- α-cristobalite SiO2(101) with 4.9 single silanols per nm², C atom (in C10H25HfN2O; bonded to O and 3 C) of the adsorbed product of the step O-Hf(NEtMe)3* + tBuOH → O-Hf(NEtMe)2(OtBu)* + HNEtMe (earlier: Hf(NEtMe)4 binds at O-H and loses NEtMe as HNEtMe), coverage 0.61 per nm²: PBEsol ΔSCF on r²SCAN+rVV10 geometries (remark: not checked against measurements; the product may have lower forms) core-level C 1s binding-energy shift (relative to C bonded to O and 3 C in gaseous tBuOH) -0.48 eV
- NiAl (space group Pm-3m, No. 221), Pt diffusion via vacancies, on Ni's site, paired with a vacancy of Ni, rich limits set by the pure elements or spontaneous vacancies, ignoring other compounds: r²SCAN (remark: this method missed its lab check; diffusion in real samples may be far faster) Q with thermal equilibrium vacancies (Ni-rich limit) 4.01 eV, Q with thermal equilibrium vacancies (Al-rich limit) 2.95 eV